Computed values

As measured, unstrained BeSe (zincblende, F-43m) has a smallest direct gap of 5.5 eV (direct gap at zone centre). HSE06@PBE predicts that zinc-blende beryllium selenide (space group No. 216) (+1% uniaxial strain along [110]) has a calculated minimum direct band gap of 5.360 eV.

rSCAN predicts that ZrTiSi$_2$ (space group No. 59) (remark: doubtful: it includes the strain energy of another functional's geometry) has an enthalpy of formation of -0.6 eV/atom.

PBEsol gives scandium aluminate (space group No. 161) (-1% uniaxial strain along [1-100]) a direction-averaged hole mass m$_h$ (harmonic mean) of 1.095 m_0, an E(ε) − E(0) of 0.873 meV/atom and a σ (uniaxial, tension positive) of -2.878 GPa.

PET-OMat-S (machine-learned potential) predicts that CrNiSb (space group No. 189) (+1% biaxial strain in the (0001) plane) has a V/N of 16 Å^3/atom.

WC gives Nb$_2$CIn MAX phase (space group No. 194) a density of states within about 0.2 eV of the Fermi energy of 0.458 states/eV per atom.

PBE+U predicts that GdAuGe$_3$ (space group No. 65) has an a-axis lattice constant of 4.560 Å, a unit cell dimension b of 22.47 Å and a cell length c of 4.237 Å.

PBE predicts that LiAgB$_2$C$_2$ (space group No. 164) has an a-axis lattice constant of 2.784 Å, a cell length c of 7.923 Å, a crystallographic density D$_x$ of 5.011 g/cm3 and an avg. NN distance r$_{NN}$ of 1.917 Å.

PET-OMat-S (machine-learned potential) gives Zr$_4$Mo$_5$Fe$_3$ (space group No. 12) a bulk elastic modulus of 155 GPa.

LAK predicts that TaV$_5$C$_4$Si$_2$ (space group No. 164) has a density of states within about 0.4 eV of the Fermi energy of 0.602 states/eV per atom.

PBEsol predicts that a sheet of Zr2HfSnTe8 (-1.6% biaxial strain in its plane) (remark: doubtful) has a density of states within about 0.2 eV of the Fermi energy of 0.306 states/eV per atom.

HSE06 gives Y$_2$ScAlN$_4$ (space group No. 166) (+1% biaxial strain in the (10-10) plane) a calculated band gap E$_g$ of 1.3 eV.

r2SCAN+D3(BJ)+SOC gives Cs$_2$PtI$_3$F$_3$ (space group No. 42) a calculated band gap E$_g$ of 0.7 eV.

r²SCAN gives HfAg$_3$ (space group No. 194) a V/N of 18 Å^3/atom.

PBEsol gives LiBiTiSnO$_6$ (space group No. 146) a calculated minimum direct band gap of 2.285 eV.

PET-MAD-S 1.6+D3(BJ) (machine-learned potential) gives W4Se5Te3 (space group P3m1) (-1.5% biaxial strain in the (0001) plane) an E(ε) − E(0) of 5.964 meV/atom and an average of the two in-plane principal stresses (tension taken as positive) of -2.944 GPa.

r2SCAN+rVV10 predicts that CoRuAl$_2$ (space group No. 123) has a V/N of 12 Å^3/atom.